Computed values

rVV10 predicts that LuHAt2 (P63/mmc) (at 1 GPa) has a theoretical Eg (direct) of 2.557 eV.
r2SCAN gives Be2SnGeP4 (I-4) (ε_biax = -1.5% in the (001) plane) a theoretical Eg (direct) of 1.462 eV.
r2SCAN+D3(BJ)-ATM predicts that InAl3P2As2 (R3m) (biaxially strained by +2% in the (0001) plane, cell otherwise fixed) has a theoretical Eg (direct) of 1.952 eV.
N12 gives GaAlN2 (P4/mmm) (+3% uniaxial strain along [100], other dimensions held) a theoretical Eg (direct) of 1.926 eV.
optB88-vdW predicts that Li2AgSbS4 (I-42m) has a theoretical Eg (direct) of 1.340 eV.
HSEsol gives Mg2Bi2O7 (C2/m) a theoretical Eg (direct) of 2.253 eV, a shear modulus (VRH average) of 25.23 GPa, a Young's modulus E in the Hill approximation of 69.15 GPa, a νH of 0.370, a longitudinal sound speed in the polycrystalline material of 4.488 km s⁻¹ and a shear sound speed (polycrystalline) of 2.038 km s⁻¹.
RS-DDH predicts that cesium tellurate (I4/mmm) (with the lattice vectors of Rb2TeO4) has a theoretical Eg (direct) of 4.449 eV.
HSE06 gives Mg2GeSe4 (Fd-3m) a theoretical Eg (direct) of 0.186 eV. Experiment gives Mg2GeSe4 (orthorhombic, Pnma) a band gap of 2.02 eV (single crystal).
PBEsol gives Li3NbSe3Te (R3m) a theoretical Eg (direct) of 2.280 eV.
optB88-vdW gives HgPSeS2 (C2/m) a theoretical Eg (direct) of 0.742 eV.
HSE06 predicts that Ge3Si11 (R3m) (+2.4% [1-100] uniaxial strain) has a theoretical Eg (direct) of 1.640 eV, a strain-induced change in total energy of 6.119 meV/atom and a uniaxial tensile stress (negative in compression) of 3.952 GPa.
HSE12s gives AlBAs2 (P-4m2) a theoretical Eg (direct) of 1.265 eV.